First-principles data

## orthorhombic Rh5Si2Ge in Pbam
r²SCAN results
mean bond length at the Ge site for 6-fold coordination: 2.426 Å

## monoclinic Ni2PdPtSi3Ge in Pm
r²SCAN results
mean bond length at the Ge site for 6-fold coordination: 2.516 Å
mean bond length at the Si site for 6-fold coordination: 2.429 Å